Task: estimate the the RPA on the spins' coupling (on r²SCAN+U's orbitals) result for MgNi₄O₈ (#166) (u: 2.0).
Answer: lead of parallel spins by the RPA -6 meV per magnetic atom

Task: estimate the the RPA on the spins' coupling (on r²SCAN+U's orbitals) result for CsMnCrF6 (Imma).
Answer: lead of parallel spins by the RPA -6 meV per magnetic atom